| Formula | Symmetry | System | Functional | Remark | Result |
|---|---|---|---|---|---|
| CH$_2$CCH* + O* → CHCCH* + OH* step on the (100) surface of Rh | - | - | r2SCAN+rVV10//rev-vdW-DF2 | the same calculation in rev-vdW-DF2 missed its lab check | activation barrier from reactants adsorbed at infinite separation 1.14 eV |
| HfZrO4 | Pc | Ta on Hf's site next to Y on Zr's site, an ordered alloy, in its lowest form at each charge | HSE06 hybrid DFT | not checked against measurements | relaxation volume in charge state 0 3.2 Å^3; formation energy sensitivity to equibiaxial tensile strain in the (001) plane for the defect with charge 0, ∂E$_{form}$/∂ε -55 meV/%; dE_f/dε (uniaxial stress ∥ [100], tensile ε > 0, q = 0) -19 meV/% |
| amorphous InGaZnO$_4$ with a low mass density of 5.24 g cm⁻³ | - | Zn atom (neighbours O at 1.88, 1.89 and 1.93 Å; nearest metal Ga at 3.07 Å; 2.64 Å from the defect) at an O vacancy (charge +2; the missing O was bonded to 1 In, 1 Ga and 1 Zn; nearest metals Ga at 2.4 Å, In at 2.5 Å, Zn at 2.6 Å, Ga at 2.8 Å and Zn at 3.3 Å) | r2SCAN ΔSCF | not checked against measurements; a learned potential made the glass; without the cell's charged background, about 0.2 eV higher per unit of positive charge | Zn 2p chemical shift in binding energy, referenced to the average of all Zn sites in the defect-free film 0.87 eV |
| Al(CH3CH(CH2)CH3)3 adsorbed on Al/Ni-terminated NiAl(110) precovered with 3.0 (EtCp) per nm² | - | 1.64 nm² cell | rev-vdW-DF2 | - | net charge of the adsorbed species by Bader analysis 0.00 e; adsorption-induced work function change -0.08 eV; maximum harmonic vibrational wavenumber of the adsorbate 3005 cm⁻¹ |
| the aqueous cleavage of the Si-O bond of Si(OSiH3)(OH)2-OH (a cluster model of SiO2) by acid hydrolysis with H3O⁺ | - | 3 further explicit waters, etchant at 1 mol/L, associative path | DLPNO-CCSD(T)/CBS//B3LYP-D4 plus ωB97M-V/SMD solvation | this method missed its lab check; probably too high, as the hydronium must stay beside the bond | ΔG$_{RC}$ relative to isolated reactants (T = 25 °C) 30.6 kJ/mol; G$_{rel}$ of the Si–O bond-forming, H-transfer transition state TS1 (25 °C, zero at separated reactants) 76.9 kJ/mol; ΔG of the adduct intermediate with respect to the separate reactants at 25 °C 63.9 kJ/mol; ΔG$_{TS2}$ (Si-O breaking + H transfer, T = 25 °C, relative to the free reactants) 76.6 kJ/mol; ΔG$_{PC}$ relative to isolated reactants (T = 25 °C) 31.9 kJ/mol |
| Ge(100) 2×1 with each dimer SH-capped on one atom and H-capped on the other, the SH-capped atoms all on the same side of the row | - | etch step (*Ge)2(*GeH)Ge(SH) + HCl(g) → (*Ge)(*GeH)GeCl(SH) + *GeH (HCl breaking the Ge-Ge back bond), at a site where one Ge atom starts bonded to S at 2.26, Ge at 2.45, Ge at 2.46, Ge at 2.50 Å, 1.28 nm² cell | transition-state theory on ωB97M-V//r2SCAN+rVV10 | r2SCAN+rVV10 missed its lab check on barriers; a lower path may exist | log10 of the rate in s⁻¹ at which a free site reacts over the barrier with the gas at 1 Torr, 25 °C -17.4; log10 of the rate in s⁻¹ at which a free site reacts over the barrier with the gas at 1 Torr, 250 °C -8.8; log10 of the rate in s⁻¹ at which a free site reacts over the barrier with the gas at 1 Torr, 600 °C -4.0; log10 k (k in s⁻¹) at 25 °C, starting from the adsorbed state -10.9; log10 k (k in s⁻¹) at 250 °C, starting from the adsorbed state -0.7 |
| gas-phase dissociative ionization e⁻ + MnCp(CO)(PH3) → MnCp(CO)⁺ + PH3 + 2 e⁻ | - | - | ωB97M-V//ωB97X-D3(BJ) | not checked against measurements; a ground state's spin is unsure | 0 K thermochemical limit for the reaction 6.69 eV |
| Ti atom dissolved interstitially in amorphous TaN | - | relaxed from the largest voids, mean over sites | PBEsol on r2SCAN geometries | the same calculation in r2SCAN missed its lab check; a learned potential made the glass; an estimate, as the glass settled further at some sites; single hops understate the barrier to diffusion | transition-state solution energy for the easiest hop, relative to bulk titanium 0.24 eV |
| unmodified aluminum (111) | - | ordered monolayer of the phosphonic acid C4H11O3P (R-PO(OH)2 → RPO3H* + ½ H2, R = butyl), 4.15 molecules per nm², 2 per cell | optB88-vdW on rev-vdW-DF2 geometries | not checked against measurements; a thicker slab binds a little more weakly | energy of reaction per attached molecule starting from the unfunctionalised substrate and the gas (negative if downhill) -3.08 eV |
| zircon (ZrSiO$_4$) | - | Y–vacancy defect pair ($\mathrm{Y_{Zr}}$–$\mathrm{V_{O}}$), charge 0, spin 1/2, about Cs symmetry, nucleus: Y with 7 O at 2.17 to 2.37 Å, part of the defect, 3.7 Å from the atom with the most spin | HSE06 hybrid DFT | this charge is never the stable one; the isotropic part lacks core polarization | ⁸⁹Y HFC principal value (smallest in magnitude) -7.22 MHz; ⁸⁹Y principal hyperfine coupling constant (intermediate in magnitude) -7.48 MHz; yttrium-89 principal hyperfine coupling of greatest magnitude -13.9 MHz |
| AlCl3 adsorbed on Al-terminated RuAl(100) precovered with 1.9 chd per nm² | - | 1.61 nm² cell, chd: 1,3-cyclohexadiene | rev-vdW-DF2 | - | net charge of the adsorbed species by Bader analysis -0.45 e; adsorption-induced work function change 0.36 eV; maximum harmonic vibrational wavenumber of the adsorbate 440 cm⁻¹ |
| O_i point defect near the interface of a-Al$_2$O$_3$ on a-InGaZn$_4$O$_7$ | - | 6.4 Å into the amorphous InGaZn4O7 from interface 2, bonded to 3 In at charge 0, bonded to 3 In at charge -2 | TASK | one site in one model; the glass itself may hold the carrier; includes a wider rearrangement of the stack; the defect moves or rebonds away from this site; not converged with the cell's size; its depth differs with its charge; the same calculation in HSE06 missed its lab check | 0/-2 CTL referenced to the VBM of amorphous InGaZn$_4$O$_7$ 0.82 eV |
| ZnCl$_2$ + Si$_2$Cl$_6$ → Zn(SiCl$_3$)Cl + SiCl$_4$ (silylation, gas phase) | - | - | CCSD(T)//ωB97X-D3(BJ) | not checked against measurements | enthalpy of reaction at 298 K 2.9 kJ/mol |
| (101)-oriented alpha-cristobalite SiO$_2$ with a silanol number of 4.9 OH/nm2 (all single silanols) | - | reaction O-H* + Ge2H6 → O-GeH3* + GeH4 (first ligand exchange; GeH3 = germyl), 1.63 nm² cell | r2SCAN+rVV10 | this method missed its lab check on barriers | ΔE‡ relative to the adsorbed reactants 1.94 eV; energy of the transition state with respect to the infinitely separated reactants 1.57 eV; ΔE‡_rev (adsorbed products → TS) 1.78 eV; overall ΔE‡ including the desorption step (greatest rise from any state to any that follows it) 1.94 eV |
| NiSi (nickel monosilicide) | Pnma, no. 62 | Pt_Ni–O_Ni pair (with O off-center), MnP type structure, 96-site supercell, 3.63 Å apart, on lattice sites 2.69 Å apart, sharing no host neighbours, O beside 3 Si | r2SCAN meta-GGA | - | relaxation volume change ΔV$_{rel}$ on pairing -0.3 Å^3; maximum host-atom displacement 0.31 Å; QTAIM atomic charge q(Pt) -1.63 e; shortest platinum-silicon distance 2.37 Å; displacement of Pt from the ideal lattice site 0.04 Å; QTAIM atomic charge q(O) -1.73 e |
| monoclinic gallium(III) oxide | - | Mn substituting for Ga ($\mathrm{Mn_{Ga}}$), charge -1, spin 5/2, on the Ga site with 6 O at a mean 2.00 Å, about Cs symmetry | DD-PBE0 on HSE06 geometries | - | net unpaired spin on all gallium atoms combined 0.03 electrons; net unpaired spin on all manganese atoms combined 4.63 electrons; net unpaired spin on all oxygen atoms combined 0.34 electrons |